DFT results

Ta(110) with a terrace Br density of 3.3 per nm², etch step *TaBr2 + *Br → TaBr3(g) (the Ta is an adatom, and takes Br from the terrace), surface unit cell of 1.23 nm² by RPBE//r2SCAN+rVV10 (remark: not checked against measurements; other bonds change too) -> ΔE to the adsorbed final state, prior to desorption 0.87 eV